Simulation summary

With r2SCAN, we obtain for NbPd2 [Immm] a formation energy per atom of -0.44 eV atom⁻¹.
With HSE06, we obtain for CaSc7V7O28(SO4) [Cm] a calculated electronic band gap of 4.37 eV.
With r2SCAN+rVV10, we obtain for MgZnO2 [R-3m] a density of 5.36 g/cm³, a signed distance to the hull of all other phases (positive above) of 38 meV per atom and a cohesive energy per atom of 4.61 eV atom⁻¹.
With r2SCAN, we obtain for SmHf2Rh3 [P4/mmm] (remark: 4f moments left out) a magnetic moment of 0.00 μB/atom.
Calculations on La3TiSb5 [P6_3/mcm] with r2SCAN+rVV10 yield an atomic volume of 27.7 A^3/atom.
Calculations on CaScNiGa3(001) surface [I-4m2] (NSP calculation) with r2SCAN yield an E_vac − E_F of 2.42 eV.
With r2SCAN, we obtain for HfTa3Si2(100) surface [Cmmm] an E_vac − E_F of 4.48 eV.
Calculations on Mg3Sc(AsO4)(SO4)3(210) surface [P-4m2] with r2SCAN yield a γ_surf of 0.61 J m⁻².
Calculations on Mg3W4Se4S4Cl6 [P3] with r2SCAN+rVV10 yield a density of 5.37 g/cm³, a signed distance to the hull of all other phases (positive above) of 19 meV per atom and a cohesive energy per atom of 4.69 eV atom⁻¹.
With r2SCAN, we obtain for CaMn2GaSiTe6 [P31c] an atomic volume of 28.7 A^3/atom.
Calculations on Ge5Te2 [P-3m1] with r2SCAN+rVV10, with faces that a learned potential relaxed and DFT didn't yield a formation energy of a 5 nm nanoparticle from MLIP-relaxed slabs (no DFT relaxation) of 0.158 eV atom⁻¹.
Calculations on C14 MoBe2(10-11) surface with r2SCAN yield a γ_surf of 3.35 J m⁻².
With r2SCAN, we obtain for RhGe [Pnma] a K_0 of 169 GPa.
Calculations on zircon-type LaVO4 with PBE0 yield a calculated smallest valence-to-conduction band separation at the same k-point of 5.47 eV and a density of 4.64 g/cm³.
With HSE06, we obtain for BeIn2O4 [Pnma] a calculated smallest valence-to-conduction band separation at the same k-point of 3.38 eV and a calculated E_g (with SOC) of 3.38 eV.
With r2SCAN+rVV10, we obtain for Hf3TeSe5 [P31m] a formation energy per atom of -1.44 eV atom⁻¹.
With HSE06, we obtain for Sn2Ge2O7 [P-1] a calculated electronic band gap of 3.09 eV.
Calculations on the point defect H_i in CaPbMg14Te16 [P-4m2] with the study of a defect (r2SCAN, against HSE06's band edges) yield an E_form (mid-gap Fermi level, growth conditions favoring the defect) of 1.10 eV.
With r2SCAN, we obtain for Sc4TaC4 [C2/m] (remark: the magnetic order is undecided) a magnetic moment of 0.11 μB/atom.
Calculations on Cs2RbPd3In5 [P-3m1] with r2SCAN+rVV10 yield a density of 4.94 g/cm³, a signed distance to the hull of all other phases (positive above) of 53 meV per atom, a cohesive energy per atom of 2.99 eV atom⁻¹ and a density of states at the Fermi level of 0.48 per eV per atom.
Calculations on SnAs [C2/m] with r2SCAN+rVV10 yield a G-modulus of 22 GPa and an E of 54 GPa.
Calculations on La6WN8 [Fm-3m] with r2SCAN yield a calculated smallest valence-to-conduction band separation at the same k-point of 0.66 eV.
With HSEsol, we obtain for Cs30CdGe32 [P2] a calculated smallest valence-to-conduction band separation at the same k-point of 1.50 eV, a calculated E_g (with SOC) of 1.46 eV, a density of 4.29 g/cm³ and a signed distance to the hull of all other phases (positive above) of 13 meV per atom.
Calculations on Re3CoB3(113) surface [Cmcm] (NSP calculation) with r2SCAN yield a γ_surf of 2.16 J m⁻².
With r2SCAN, we obtain for Ca2ScSi2 [P4/mbm] (remark: the magnetic order is undecided) a magnetic moment of 0.00 μB/atom.
Calculations on HfZrSiN4 [Imma] with r2SCAN yield a density of 7.20 g/cm³, a cohesive energy per atom of 6.49 eV atom⁻¹ and a density of states at the Fermi level of 0.137 per eV per atom.
With r2SCAN, we obtain for KAg2Au3 [P6/mmm] a magnetic moment of 0.00 μB/atom.
With derived from HSE06, and from the study of a defect (r2SCAN, against HSE06's band edges, with one trapped carrier's self-interaction removed), we obtain for the point defect Li_Zn in Cs8Zn11GeS16 [P1] an energy distance of the dopant acceptor level from the valence or conduction band edge, whichever is closer of 1.05 eV.
Calculations on the (103) surface of Ti2Fe4GeSi [P4/mmm] (no spin) with PBEsol yield a γ_surf of 3.38 J m⁻².
With r2SCAN, we obtain for Ta2WCu(001) surface [P4/nmm] a r2SCAN molecular adsorption energy of H2O of -0.48 eV.
With r2SCAN, we obtain for Y2TcRh5B2 [I4/mmm] a largest site-resolved magnetic moment of 0.66 Bohr magnetons, a saturation magnetisation μ_0M_s of 0.15 T, a magnitude of the spin polarisation of the Fermi-level density of states of 22 % and an energetic preference for ferromagnetism over the lowest-lying alternative ordering of 11 meV per magnetic atom.
Calculations on Sr11P6O2 [C2] with r2SCAN yield an atomic volume of 28.2 A^3/atom.